Task: estimate the PBEsol result for B2 NiAl.
Answer: average DOS within approximately ±0.2 eV of the Fermi level 0.411 states/eV per atom, average Fermi velocity 7.405 10⁵ m/s, free-carrier plasma energy averaged over all directions 7.269 eV and orientationally averaged ρλ figure of merit 7.242 10⁻¹⁶ Ω m²